Computed values

crystal; space group; case; method; remark; result
ZnAu3Y4; P4/mmm; -; PBEsol; -; volume per atom 22 Å3/atom
AgAl3As2Se2; P-4m2; I substituting for Se, 1 in 8; r2SCAN; -; "unit cell dimension a 4.036 Å; unit-cell parameter c 11.94 Å; mean dopant–neighbour distance over the 4 closest atoms 2.941 Å; relative change in mean atomic volume 2.163 %"
pyrite-type GeN2; -; -; HSE06; -; "computed maximum bandgap in the neighbourhood of the Fermi energy 3.896 eV; computed gap between the highest occupied and lowest unoccupied levels 3.896 eV"
Hg4PdZr3; I4/mmm; -; r2SCAN; -; "volumetric mass density 11.89 g/cm^3; average nearest-neighbor distance ⟨dNN⟩ 3.068 Å; unit cell dimension a 6.202 Å; unit-cell parameter c 8.585 Å; Zr–neighbour distance averaged over the 12 closest atoms 3.079 Å; Pd–neighbour distance averaged over the 12 closest atoms 3.079 Å"
ordered Cs0.75Rb0.25Br; I4/mmm; neutral O(i) center, 32-atom cell, from the pure elements; HSE06; doubtful: it includes the strain energy of another functional's geometry; defect formation enthalpy ΔHf 1.3 eV
TiAlBr5Cl; P1; -; r2SCAN; -; "largest local spin magnetic moment μ_spin 0.899 μB; density of states within about 0.4 eV of the Fermi energy 0.338 states/eV per atom; spin polarisation near the Fermi level 99.99 %"
Al3NP2; Imm2; Zn(Al) center (next to 2 N), 1 in 27; PET-OMAD-S (machine-learned potential); -; substitution energy 1.4 eV
GaAlAu2Zr2; P-4m2; -; r2SCAN; -; conduction-band effective mass 0.43 m0
W2Ta2S7Te; P1; Nb(Ta) center (4-fold site), 1 in 4; r2SCAN; -; density of states within about 0.4 eV of the Fermi energy 0.438 states/eV per atom
SnClI; Pnma; neutral Sn-on-Cl antisite, 24-atom cell; r2SCAN+rVV10; -; "average outward displacement of the defect's nearest neighbors 0.136 Å; maximum host-atom displacement Δr_max 0.494 Å"
CaNiPN; P4/nmm; -; PET-OMat-S (machine-learned potential); -; "elastic stiffness c44 72.86 GPa; ν_VRH 0.267; longitudinal wave speed cL in a polycrystal 7.013 km s⁻¹; polycrystalline shear wave velocity 3.957 km s⁻¹; elastic-constant Debye temperature TD 547.4 K"
Ca4BaTeSe4; C2/m; -; PBEsol; -; heat of formation -1.9 eV/atom
ordered TaW1.5Mo1.5; Pmm2; neutral O(i) center, 32-atom cell, from the pure elements; r2SCAN+D3(BJ)-ATM; doubtful: it includes the strain energy of another functional's geometry; defect formation enthalpy ΔHf -0.9 eV
Fr5HF4; I4/m; -; PET-MAD-S 1.6 (machine-learned potential); -; lowest optical phonon frequency at Γ (imaginary shown as negative) 26.17 cm⁻¹
Ga3AuPd2Mg3; P-62m; In(Mg) center, 1 in 9; r2SCAN; -; "unit cell dimension a 7.386 Å; unit-cell parameter c 3.227 Å; mean dopant–neighbour distance over the 13 closest atoms 2.983 Å; relative change in mean atomic volume 0.936 %"
Y2CrAgC; P4/mmm; Lu substituting for Y, 1 in 12; r2SCAN+rVV10; -; "density of states within about 0.4 eV of the Fermi energy 0.414 states/eV per atom; spin polarisation near the Fermi level -4.71 %; total magnetic moment per cell 15.21 μB; largest local spin magnetic moment μ_spin 2.462 μB"
Zn2AcPN4; I-42m; C(N) center, 1 in 16; PBEsol; doubtful; "total magnetic moment per cell 0.333 μB; largest local spin magnetic moment μ_spin 0.105 μB"
Ti3Hf2CN4 (110) surface; I4mm; 4.4 Å film; PBEsol; -; surface energy γ 1.7 J m-2
Al9Mg5; R-3m; Pb(Al) center (site 1 of 3), 1 in 36; HSE12s; -; density of states within about 0.4 eV of the Fermi energy 0.369 states/eV per atom
ordered Cd0.6Hg0.4Se; Imm2; -; HSE06; -; heat of formation -0.6 eV/atom
Hf2Ge; I4/mcm; Be(Ge) center, 12.5% Be; rMS-RPBEl; -; density of states within about 0.4 eV of the Fermi energy 0.596 states/eV per atom
Hf3Zr4CN6; P1; neutral Hf vacancy (site 1 of 3), 28-atom cell, from the pure elements; PBEsol; -; defect formation enthalpy ΔHf 3.1 eV
RhYSb; F-43m; La(Y) center, 1 in 8; r2SCAN; -; density of states within about 0.4 eV of the Fermi energy 0.879 states/eV per atom
NbTi2Ge2 (100) surface; P4/mbm; 13.6 Å film; HSEsol; -; electron work function 4.2 eV